Computed values

compound, case, functional, remark, "lg θeq for molecular adsorption at 250 °C, with no reactions considered"
bare ruthenium(0001), "bis(cyclopentadienyl)ruthenium adsorbed on a full inhibitor layer of butanal (bound by butanal → C4H7O* + ½ H2; 3.8 per nm²), 10 Pa gas pressure, 1.57 nm² cell", transition-state theory on optB88-vdW//r²SCAN+rVV10, not checked against measurements; with estimated vibrations, -5.2